DFT results

* β-cristobalite-type GeO2 in I-42d: HSE06+BSE Eb (lowest direct exciton) 1.328 eV, lowest optically allowed excitonic transition energy 4.682 eV, n(589 nm) with excitonic effects 1.686; vs observed: GeO2 (amorphous): refractive index 1.607 (at 589 nm)